Calculated properties

Within r²SCAN, Ba<sub>3</sub>Lu<sub>4</sub>O<sub>9</sub> (R3) is found to have a temperature derivative of thermal pressure in the a direction at 300 K of 3.1 MPa/K, a thermal pressure slope ∂P<sub>th</sub>/∂T along b at 300 K of 3.1 MPa/K and a c-axis thermal pressure coefficient at 300 K of 3.4 MPa/K.
Within r2SCAN and HSE06, Ca<sub>2</sub>NiN<sub>2</sub> (I4/mmm) is found to have a static relative permittivity of 14.6.